First-principles data

| formula | space group | method | result |
|---|---|---|---|
| Mn3P3N8 | R-3m | DFT (PBE) | shear modulus 205 GPa; elastic modulus 496 GPa |
| GeH4 | I4/mmm, tetragonal | r²SCAN+rVV10 | theoretical energy gap 1.6 eV |
| KPd3TlS2 | R-3m, rhombohedral | r2SCAN meta-GGA | net magnetic moment μ 0.0 μB/atom |
| Cs2Na4Te3 | I4/mmm, tetragonal | r2SCAN meta-GGA | E_form -1.2 eV per atom |
| Ti2VRh3As3 | Imm2, orthorhombic | r2SCAN meta-GGA | ρ_calc 7.57 g/cm^3; signed distance to the hull of all other phases (positive above) 53 meV per atom; cohesion energy 5.16 eV per atom; DOS at the Fermi level 0.25 per eV per atom |
| Cs2AgRhCl6 | Fm-3m, cubic | r2SCAN meta-GGA | E_form -1.4 eV per atom |
| LuHf2TaO8 | C2, monoclinic | HSE06 hybrid DFT | theoretical energy gap 5.3 eV |
| MgSO4 | P-43m, cubic | HSE06 hybrid DFT | net magnetic moment μ 0.0 μB/atom |